LAK predicts that In2Hf2O7 (indium hafnium oxide) (space group C2/m) has a computed band-gap energy of 3.32 eV. DFT-HSE06 gives CsBrF2 (space group R-3m) (in the CsClF2 lattice) (remark: doubtful: it relaxed to a cell whose proportions differ from the given one's by over 8%) a computed direct band gap of 5.130 eV and a hole effective mass mh* harmonically averaged over directions of 3.589 m₀. DFT-r2SCAN gives Y4HfZr3O14 (space group R-3m) (+1.5% biaxial strain in the (0001) plane) a strain energy of 5.526 meV per atom and a mean in-plane normal stress in the tension-positive convention of 4.643 GPa. PET-OMat-S (machine-learned potential) predicts that BaAuBiSe3 (barium gold bismuth selenide) (space group P2_1/m) has a Hill-averaged shear modulus GH of 14.30 GPa, an E_Hill of 37.38 GPa, a Poisson's ratio (Voigt–Reuss–Hill average) of 0.306, a longitudinal sound velocity vl (polycrystalline) of 2.690 km s⁻¹, a shear sound speed (polycrystalline) of 1.421 km s⁻¹ and a Debye temperature ΘD from the average sound velocity of 151.4 K. PET-OMat-S (machine-learned potential) gives the Sc-Ti-Cd compound Sc4TiCd5 (space group P4/mmm) (biaxial ε∥ = +1%, (110) plane) an atomic volume of 21.9 Å^3/atom. DFT-PBEsol predicts that Ba2CuF6 (barium copper fluoride) (space group I4/mmm) has a density of states N(E) averaged over approximately EF ± 0.2 eV of 0.385 states/eV per atom and a maximum local spin moment of 0.000 μB. DFT (LDA) predicts that fluorite TiO2 (remark: doubtful: it includes the strain energy of another functional's geometry) has a total-energy difference E − E_Pbcn of 221.8 meV per atom. WC gives the Sc-Co-In compound Sc3CoIn2 (space group P4/mmm) a density of states N(E) averaged over approximately EF ± 0.2 eV of 0.521 states/eV per atom, a near-EF spin polarization of -10.35 % and a maximum local spin moment of 0.705 μB.